Computed values

Ge(100)-(2×1), with one Br on each dimer atom, etch step (*Ge)2(*GeBr)GeBr + HF(g) → (*Ge)2GeBrF + *GeHBr (HF breaking the Ge-Ge dimer bond), 1.28 nm² cell
functional: r²SCAN+rVV10
remark: this method missed its lab check on barriers
activation barrier (from the adsorbed state): 1.83 eV
transition-state energy (relative to the separated reactants): 1.53 eV
reverse barrier: 1.05 eV
overall barrier (largest rise from any state to a later one): 1.83 eV

α-cristobalite SiO$_{2}$(101) with 4.9 Q3 silanols (single Si-OH) per nm², reaction O-Y(C5H5)2* + O3 → O-Y(C5H5)(C5H5O3)* (oxidant's insertion; following O-H* + YCp3 → O-Y(C5H5)2* + CpH; the grafted Y is bonded to one O and one OH of the surface), surface cell area 1.63 nm²
functional: RPBE//r²SCAN+rVV10
remark: not checked against measurements; one determinant describes ozone poorly
activation barrier (from the adsorbed state): 0.33 eV
transition-state energy (relative to the separated reactants): 0.12 eV
reverse barrier: 0.44 eV

bare monoclinic ZrO2(-111), ligand transfer O* + BBr3 → O-BBr2* + Br*, which hands Br to a top Zr atom (originally bonded to 6 O), 1.33 nm² cell
functional: ωB97M-V//r²SCAN+rVV10
remark: not checked against measurements; a higher saddle may lie on the way; the ligand ends on another atom; the saddle covers only a later part of the step
activation barrier (from the adsorbed state): 0.03 eV
transition-state energy (relative to the separated reactants): -3.24 eV

amorphous Si3N4 with 4.3 F and 4.3 NH per nm², etch step ClF3(g) → ClF2 (on a further N) + F (on the site's own Si), with none of the surface's bonds parted (the first reaction of ClF3 near the Si-N back bond of (*N)SiF3; once the site has reacted with 2 HF), at a site with one Si that starts bonded to F at 1.57, F at 1.58, F at 1.58 and N at 1.67 Å, 1.16 nm² cell
functional: r²SCAN+rVV10
remark: this method missed its lab check on barriers; another bond may react more easily; its edge-sharing tetrahedra may be unusually reactive; one patch of a glass that a learned potential made; one site of one small amorphous model; the surface is metastable, as it has a lower form
activation barrier (from the adsorbed state): 0.08 eV
transition-state energy (relative to the separated reactants): -1.12 eV

hydroxylated β-Ga$_{2}$O$_{3}$(010) with a terminal-OH coverage of 5.8 per nm² and a bridging-OH coverage of 5.8 per nm², reaction O-GaEt2* + N2O → O-GaEt(OEt)* + N2 (oxidant's insertion; following O-H* + GaEt3 → O-GaEt2* + C2H6; the grafted Ga is bonded to one O and one OH of the surface), surface cell area 1.37 nm²
functional: HSE06-D3(BJ)//r²SCAN+rVV10
remark: not checked against measurements
activation barrier (from the adsorbed state): 2.35 eV
transition-state energy (relative to the separated reactants): 2.04 eV
reverse barrier (from the adsorbed products): 5.51 eV
overall barrier (largest rise from any state to a later one, desorption included): 2.35 eV

bare bixbyite In2O3(111), ligand transfer O* + CF4 → O-CF3* + F*, which hands F to a top In atom (originally bonded to 5 O), 1.78 nm² cell
functional: ωB97M-V//r²SCAN+rVV10
remark: not checked against measurements; the ligand ends on another atom
activation barrier (from the adsorbed state): 2.73 eV
transition-state energy (relative to the separated reactants): 2.38 eV
reverse barrier: 4.43 eV
overall barrier (largest rise from any state to a later one): 2.73 eV

a-HfF$_{4}$, ligand transfer F* + B(CH3)3 → CH3* + BF(CH3)2, which hands CH3 to a top Hf atom (originally bonded to 6 F), surface unit cell of 1.39 nm²
functional: HSE06-D3(BJ)//r²SCAN+rVV10
remark: r2SCAN+rVV10 missed its lab check on barriers; a lower path may exist; one site of one small amorphous model
activation barrier (from the adsorbed state): 0.69 eV
transition-state energy (relative to the separated reactants): 0.24 eV
reverse barrier (from the adsorbed products): 0.12 eV
overall barrier (largest rise from any state to a later one, desorption included): 1.15 eV

Cl-Si(100) surface (2×1, 1 Cl on each dimer atom), etch step (*Si)2(*SiCl)SiCl → the surface without it + SiCl2(g) (SiCl2 leaving, with its neighbour's Cl; doped with As; As in place of a subsurface Si, two bonds from the site), 1.18 nm² supercell
functional: rev-vdW-DF2//r²SCAN+rVV10
remark: r2SCAN+rVV10 missed its lab check on barriers; a state is metallic, and so sensitive to the k-mesh; for the first to leave a perfect terrace; for very heavy doping, and the dopant's effect is uncertain by about 0.1 eV; the products lie above the transition state; the saddle covers only part of the step
activation barrier: 1.58 eV
overall barrier (largest rise from any state to a later one, desorption included): 4.32 eV

hydroxylated α-Al$_{2}$O$_{3}$(0001) slab carrying 15.3 bridging OH groups per square nanometre, reaction O-SiH2(NEt2)* + H2O → O-SiH2(OH)* + HNEt2 (co-reactant's ligand exchange; following O-H* + SiH2(NEt2)2 → O-SiH2(NEt2)* + HNEt2; the grafted Si is bonded to one O of the surface), 1.37 nm² surface cell
functional: RPBE//r²SCAN+rVV10
remark: r2SCAN+rVV10 missed its lab check on barriers; a higher saddle may lie on the way
activation barrier (from the adsorbed state): 1.73 eV
transition-state energy (relative to the separated reactants): 1.52 eV
reverse barrier (from the adsorbed products): 2.01 eV

clean GaSb (110), reaction SbH3(g) → SbH2* + H* (dissociative adsorption; SbH2 goes to the Ga atom and H to the Sb atom) at two bonded surface atoms (bare Ga and bare Sb), surface cell area 1.58 nm²
functional: HSE06-D3(BJ)//r²SCAN+rVV10
remark: r2SCAN+rVV10 missed its lab check on barriers
activation barrier (from the adsorbed state): 0.90 eV
transition-state energy (relative to the separated reactants): 0.02 eV
reverse barrier: 0.64 eV

clean GaAs(111)A-2×2, reaction Al(CH3)3(g) → Al(CH3)2* + CH3* (dissociative adsorption; Al(CH3)2 goes to the As atom and CH3 to the Ga atom) at two bonded surface atoms (bare Ga and bare As), 1.66 nm² cell
functional: HSE06-D3(BJ)//r²SCAN+rVV10
remark: r2SCAN+rVV10 missed its lab check on barriers
activation barrier (from the adsorbed state): 0.12 eV
transition-state energy (relative to the separated reactants): -0.92 eV
reverse barrier: 0.64 eV
overall barrier (largest rise from any state to a later one): 0.12 eV

GaF3(01-12) with one added GaF3 unit, ligand transfer F* + HCl → Cl* + HF, which hands Cl to the added Ga atom (originally bonded to 6 F), 2.01 nm² cell
functional: ωB97M-V//r²SCAN+rVV10
remark: r2SCAN+rVV10 missed its lab check on barriers; a barrierless path may exist; a surface atom is also pulled from its site; the saddle may be that of another motion
activation barrier (from the adsorbed state): 0.41 eV
transition-state energy (relative to the separated reactants): 0.15 eV
reverse barrier (from the adsorbed products): 1.43 eV

bare InP(110), reaction Sb(CH3)3(g) → Sb(CH3)2* + CH3* (dissociative adsorption; Sb(CH3)2 goes to the P atom and CH3 to the In atom) at two top atoms that face each other across a trough (bare In and bare P), 1.47 nm² surface cell
functional: RPBE//r²SCAN+rVV10
remark: r2SCAN+rVV10 missed its lab check on barriers
activation barrier (from the adsorbed state): 1.42 eV
transition-state energy (relative to the separated reactants): 1.20 eV
reverse barrier: 0.89 eV

Si0.5Ge0.5(100)-(2×1), with one H on each dimer atom, etch step (*Si)2(*SiH)Ge(OH) + H2O(g) + H2O(g) → (*Si)2Ge(OH)2 + *SiH2 + H2O(g) (H2O breaking the Ge-Si dimer bond, with a second H2O as the proton's relay), at the Ge that starts bonded to O at 1.81, Si at 2.40, Si at 2.41 and Si at 2.46 Å, whose 2.46 Å bond breaks, 1.22 nm² cell
functional: HSE06-D3(BJ)//r²SCAN+rVV10
remark: r2SCAN+rVV10 missed its lab check on barriers; a lower path may exist; one random arrangement of the alloy; the saddle may be that of another motion
activation barrier (from the adsorbed state): 1.57 eV
transition-state energy (relative to the separated reactants): 0.67 eV
reverse barrier (from the adsorbed products): 1.20 eV

amorphous Si$_{40}$O$_{70}$ (SiOₓ, x = 1.75), reaction Si-Si + NH3 → Si-NH2 + H-Si of one molecule with one Si-Si bond, typical-bond average, N = 3
functional: PBE0-D3(BJ) on r²SCAN+rVV10 geometries
remark: barely checked against measurements; the glass is a bond-switching model; probably about 0.2 eV too low, to judge by coupled cluster on molecules; many such bonds gave no path; at some sites the search may have missed a lower form; at some sites it includes the molecule's move from another atom, where it may react more easily
activation barrier (from the molecule's lowest state beside the bond): 3.03 eV

otherwise H-terminated 3C-SiC(001)-(2×1) surface, reaction SiCl2(g) + CH3* → CH2(SiHCl2)* (insertion in a surface bond) at a surface Si atom, H bonded to a neighbouring Si, A = 1.52 nm² per cell
functional: RPBE//r²SCAN+rVV10
remark: not checked against measurements
activation barrier (from the adsorbed state): 1.83 eV
transition-state energy (relative to the separated reactants): 2.08 eV
reverse barrier: 3.06 eV
overall barrier (largest rise from any state to a later one): 2.08 eV

(2×1)-reconstructed diamond(100), dimer atoms each terminated by one H, etch step (*C)2(*CH)CH + H2O(g) → (*C)2CH(OH) + *CH2 (H2O breaking the C-C dimer bond), 1.01 nm² supercell
functional: RPBE//r²SCAN+rVV10
remark: r2SCAN+rVV10 missed its lab check on barriers; the saddle may be that of another motion
activation barrier (from the adsorbed state): 3.61 eV
transition-state energy (relative to the separated reactants): 3.67 eV
reverse barrier: 1.29 eV
overall barrier (largest rise from any state to a later one): 3.67 eV

Ta(110) with 0.8×10¹⁴ Cl/cm² on its terrace, etch step *TaOCl + *Cl → TaOCl2(g) (the Ta is an adatom, and takes Cl from the terrace), surface unit cell of 1.23 nm²
functional: rev-vdW-DF2//r²SCAN+rVV10
remark: not checked against measurements; a higher saddle may lie on the way
activation barrier: 0.78 eV
reverse barrier (from the adsorbed products): 0.18 eV

amorphous Si2N2O with 1.7 NH2, 3.4 OH and 3.4 NH per nm², etch step (*NH)2(*O)SiF + HF(g) → (*NH)(*O)SiF2 + *NH2 (HF breaking the Si-N back bond, with a neighbouring group of the surface as the proton's relay), at a site where one Si atom starts bonded to F at 1.59, O at 1.64, N at 1.69, N at 1.71 Å, 1.18 nm² cell
functional: ωB97M-V//r²SCAN+rVV10
remark: r2SCAN+rVV10 missed its lab check on barriers; its edge-sharing tetrahedra may be unusually reactive; one patch of a glass that a learned potential made; one site of one small amorphous model; the surface is metastable, as it has a lower form
activation barrier (from the adsorbed state): 1.30 eV
transition-state energy (relative to the separated reactants): 0.50 eV
reverse barrier: 1.79 eV
overall barrier (largest rise from any state to a later one): 1.30 eV

GeSe (amorphous), reaction Ge-Ge + H2O → Ge-OH + H-Ge of one molecule with one Ge-Ge bond, typical-bond average, N = 3
functional: r²SCAN+rVV10
remark: barely checked against measurements; a learned potential made the glass; probably about 0.2 eV too low, to judge by coupled cluster on molecules; many such bonds gave no path; at some sites the attacked bond doesn't fully break; at some sites it includes the molecule's move from another atom, where it may react more easily
activation barrier (from the molecule's lowest state beside the bond): 2.08 eV

hydroxylated rutile SnO$_{2}$ (110) surface with terminal and bridging OH densities of 4.7 and 4.7 nm⁻² respectively, reaction O-H* + SnMe(NMe2)3 → O-Sn(NMe2)3* + CH4 (first ligand exchange), surface cell area 1.29 nm²
functional: HSE06-D3(BJ)//r²SCAN+rVV10
remark: r2SCAN+rVV10 missed its lab check on barriers; a barrierless path may exist; a lower path may exist; charge probably enters the slab's conduction band, so it's sensitive to the k-mesh and method; sensitive to the slab's thickness
activation barrier (from the adsorbed state): 1.43 eV
overall barrier (largest rise from any state to a later one, desorption included): 1.43 eV

(11$\bar{2}$0) face of GaN, otherwise bare, reaction N2H4(g) + H* → N2H3* + H2(g) (exchange with a surface group; the molecule's H atom bonds to the surface group's H atom, and the rest of the molecule stays on the surface) at a surface Ga atom, 1.14 nm² surface cell
functional: rev-vdW-DF2//r²SCAN+rVV10
remark: not checked against measurements
activation barrier (from the adsorbed state): 1.59 eV
transition-state energy (relative to the separated reactants): -0.29 eV
reverse barrier (from the adsorbed products): 0.51 eV

TiN(111) where the next N layer is entirely NH, reaction N-H* + AlMe2(OiPr) → N-AlMe(OiPr)* + CH4 (first ligand exchange), surface cell area 0.93 nm²
functional: RPBE//r²SCAN+rVV10
remark: r2SCAN+rVV10 missed its lab check on barriers
activation barrier (from the adsorbed state): 0.85 eV
transition-state energy (relative to the separated reactants): 1.04 eV
reverse barrier (from the adsorbed products): 2.13 eV
overall barrier (largest rise from any state to a later one, desorption included): 1.04 eV

2D h-BN (one layer), reaction NH3 → NH2* + H* (dissociative adsorption), 1.35 nm² surface cell
functional: RPBE//r²SCAN+rVV10
remark: r2SCAN+rVV10 missed its lab check on barriers
activation barrier (from the adsorbed state): 1.93 eV
transition-state energy (relative to the separated reactants): 2.00 eV
reverse barrier: 0.12 eV
overall barrier (largest rise from any state to a later one): 2.00 eV

bare surface of noncrystalline InGaZnO$_{4}$, etch step (*Br)(*OH)GaBr2 → the surface without it + GaBr3(g) (GaBr3 leaving; once the site has reacted with 3 HBr), at the gallium atom that originally has one 1.93 Å Ga-O bond and 2.28, 2.28 and 2.39 Å Ga-Br bonds, losing the 1.93 Å bond, 1.16 nm² per cell
functional: r²SCAN+rVV10
remark: not checked against measurements; it's only for a move to another site; one patch of a glass that a learned potential made; the saddle may be that of another motion
activation barrier: 1.62 eV
reverse barrier (from the adsorbed products): 1.56 eV
overall barrier (largest rise from any state to a later one, desorption included): 2.33 eV

otherwise clean InAs(110), reaction AsH2C(CH3)3(g) + CH3* → AsHC(CH3)3* + CH4(g) (exchange with a surface group; the molecule's H atom bonds to the surface group's C atom, and the rest of the molecule stays on the surface) at a surface In atom, a neighbouring As bears H, 1.57 nm² cell
functional: HSE06-D3(BJ)//r²SCAN+rVV10
remark: not checked against measurements
activation barrier (from the adsorbed state): 1.14 eV
transition-state energy (relative to the separated reactants): -0.13 eV
reverse barrier (from the adsorbed products): 1.45 eV

bare anatase TiO$_{2}$(101) slab, etch step F2(g) → F (on 1 O) + F (on 1 Ti) (F2 breaking its F-F bond), 1.16 nm² supercell
functional: HSE06-D3(BJ)//r²SCAN+rVV10
remark: not checked against measurements
activation barrier (from the adsorbed state): 0.10 eV
transition-state energy (relative to the separated reactants): 0.01 eV
reverse barrier: 1.94 eV
overall barrier (largest rise from any state to a later one): 0.10 eV

H-covered Ge(001)-2×1, reaction SiH4(g) + H* → SiH3* + H2(g) (exchange with a surface group; the molecule's Si atom gives one of its own H atoms to the leaving group, and takes the surface's) at a surface Sn atom next to Ge, 2.56 nm² cell
functional: HSE06-D3(BJ)//r²SCAN+rVV10
remark: not checked against measurements; a lower path may exist
activation barrier (from the adsorbed state): 2.45 eV
transition-state energy (relative to the separated reactants): 2.15 eV
reverse barrier (from the adsorbed products): 2.64 eV
overall barrier (largest rise from any state to a later one, desorption included): 2.45 eV